DFT results

HfZr3NbN5 [I4mm], (110) surface, 4.5 Å film
functional: r2SCAN+D3(BJ)
surface formation energy: 1.89 J/m²

stannite Cu<sub>2</sub>CdSiTe<sub>4</sub>, (100) facet, film thickness 15.2 Å
functional: r²SCAN
remark: doubtful: it includes the strain energy of another functional's geometry
surface formation energy: 0.66 J/m²

rock-salt lead polonide, (110) facet, film thickness 7.0 Å
functional: LDA+SOC
remark: doubtful: it includes the strain energy of another functional's geometry
surface formation energy: 0.45 J/m²

rhombohedral NaAcPo<sub>2</sub> [R-3m], (11-20) facet, film thickness 4.8 Å
functional: PET-MAD-S 1.6 (machine-learned potential)
surface formation energy: 0.49 J/m²

CdZn2S2Se [P63mc], (10-10) surface, 3.4 Å film
functional: r2SCAN+SOC
remark: doubtful: it includes the strain energy of another functional's geometry
surface formation energy: 0.32 J/m²

trigonal intermetallic Mg<sub>2</sub>Pd<sub>3</sub>Sn [P-3m1], (10-10) facet, film thickness 15.6 Å
functional: r²SCAN
surface formation energy: 1.18 J/m²

V3WRu2 [Cmmm], (010) surface, 19.1 Å film
functional: r2SCAN+SOC
surface formation energy: 3.09 J/m²

monoclinic intermetallic La<sub>3</sub>Ni<sub>7</sub>Cu<sub>2</sub> [C2/m], (100) facet, film thickness 4.1 Å
functional: r²SCAN
surface formation energy: 1.32 J/m²

cubic strontium hexafluorotitanate (SrTiF<sub>6</sub>) [Fm-3m], (110) facet, film thickness 9.1 Å
functional: r²SCAN
surface formation energy: 0.54 J/m²

altaite (lead telluride), (110) facet, film thickness 11.4 Å
functional: r²SCAN
surface formation energy: 0.41 J/m²

UPTe [I4/mmm], (100) surface, 8.0 Å film
functional: SevenNet-l3i5 (machine-learned potential)
surface formation energy: 0.74 J/m²

rhombohedral yttrium palladium boride (Y<sub>2</sub>Pd<sub>6</sub>B) [R-3m], (10-11) facet, film thickness 9.7 Å
functional: r²SCAN
surface formation energy: 1.28 J/m²

trigonal LiGeBiTe<sub>3</sub> [P3m1], (11-20) facet, film thickness 8.5 Å
functional: vdW-DF3-opt2
remark: doubtful: it includes the strain energy of another functional's geometry
surface formation energy: 0.42 J/m²

tetragonal intermetallic SrScIn [P4/nmm], (100) facet, film thickness 9.8 Å
functional: PET-OMAD-S (machine-learned potential)
surface formation energy: 0.79 J/m²

rhombohedral intermetallic Au<sub>3</sub>SnBi<sub>3</sub> [R-3], (10-11) facet, film thickness 13.6 Å
functional: LDA
remark: doubtful: it includes the strain energy of another functional's geometry
surface formation energy: 0.43 J/m²

orthorhombic LuGaO<sub>3</sub>, (100) facet, film thickness 8.3 Å
functional: HSE
surface formation energy: 1.39 J/m²